[HSE06 on r2SCAN geometries] amorphous indium zinc oxide with an atomic In:Zn ratio of 5:1, O atom (bonded to 1 In and 3 Zn; 3.26 Å from the defect) at an O vacancy with one H 2.3 Å away (charge -1; as H on metal; the missing O was bonded to 1 In and 2 Zn; the metals nearest to the vacant site are Zn at 1.5 Å, Zn at 1.6 Å, In at 1.8 Å, In at 3.0 Å and In at 3.7 Å) (remark: such values missed their lab check; a learned potential made the glass; it may ionize in a larger cell; metals trap two of the electrons, and in HSE06 such forms are almost never as stable as charge +1): ¹⁷O quadrupole coupling constant (C_Q) = 3.25 MHz
[r2SCAN+rVV10//rev-vdW-DF2] adsorbed Nb(CH3)3Cl2 on Si-terminated NbSi2(10-12) carrying 5.2 pre-adsorbed I per nm², 1.53 nm² cell (remark: the same calculation in rev-vdW-DF2 missed its lab check on clean surfaces; it binds differently on the clean surface): adsorption energy relative to that on the clean surface (positive = destabilized) = 0.99 eV
[LDA] wurtzite AlN with Mg on 8.33% of the cation sites and Sn on 8.33% of the cation sites, stress-free, one quasi-random Al40Mg4Sn4N48 cell, lowest unconstrained path found for polarization reversal in 48 formula units (remark: not checked against measurements): switching barrier E_b = 87.3 meV per formula unit
[rev-vdW-DF2] inward diffusion of O at the Cu(111) surface, the most weakly bound atom of an adsorbed layer of 5.9 O atoms/nm² (3 per cell), with the others left on the surface, from its most stable site on the surface to that up to 2.15 Å deep (remark: not checked against measurements; the saddle leads to a state with another adatom moved): ZPE-uncorrected overall barrier = 1.16 eV
[rev-vdW-DF2] reaction Al(Me-amd)(CH3)* → Al(Me-amd)* + CH3* on Al-terminated Ni2Al3(10-11), Me-amd: N,N'-dimethylacetamidinate (remark: this method missed its lab check; the saddle has no imaginary mode on a rigid slab): forward activation barrier from the adsorbed reactant = 1.40 eV
[r2SCAN] N_O point defect close to the interface of amorphous HfO2 on amorphous InGa3Zn2O8, 0.6 Å into the amorphous InGa3Zn2O8 from interface 1 (remark: one site in one model; the glass itself may hold the carrier; includes a wider rearrangement of the stack; the same calculation in HSE06 missed its lab check): (+3/+2) charge transition level above the a-InGa3Zn2O8 VBM = 1.37 eV
[r2SCAN+rVV10] Mo(110)/w-Al0.67Sc0.33N(0001)/Mo(110) capacitor in short circuit, 8 cation planes thick, ordered alloy with zigzag chains of the rarer cation, bcc Mo strained to fit the film, abrupt single-domain model, polarized from bottom to top, with one N vacancy in the outermost layer at the bottom interface, one per 83 Å², neutral cell, planes counted from the interface that the polarization points away from (remark: not checked against measurements): band shift ΔE in cation layer 1 (defective minus pristine, Fermi levels aligned) = -0.02 eV, band shift ΔE in cation layer 2 (defective minus pristine, Fermi levels aligned) = -0.02 eV, band shift ΔE in cation layer 3 (defective minus pristine, Fermi levels aligned) = 0.01 eV, band shift ΔE in cation layer 4 (defective minus pristine, Fermi levels aligned) = 0.02 eV, band shift ΔE in cation layer 5 (defective minus pristine, Fermi levels aligned) = 0.02 eV, band shift ΔE in cation layer 6 (defective minus pristine, Fermi levels aligned) = 0.01 eV
[scalar-relativistic LDA] isolated neutral La–Pb diatomic system, lowest electronic state found, classical scattering by the repulsive part of the potential, by centre-of-mass energy (remark: not checked against measurements): transport cross-section σ_tr at E = 100 eV = 6.36 Å², transport cross-section σ_tr at E = 300 eV = 4.07 Å², transport cross-section σ_tr at E = 1000 eV = 2.35 Å², transport cross-section σ_tr at E = 3000 eV = 1.32 Å²